* Ti$_6$RhCu (I4/mmm, no. 139), (100) surface, slab thickness = 10.6 Å: PET-MAD-S 1.6 (machine-learned potential) E$_{surf}$ 2.05 J/m²
* CaAu4Ag2 (I4/mmm), (101) surface, 8.5 Å film: PET-OMat-S (machine-learned potential) E$_{surf}$ 0.74 J/m²